Computed values

When Al1 Cu1 Ru1 (P4/nmm) is calculated with SevenNet-0 (machine-learned potential), the volume is 13.2 Å³ per atom.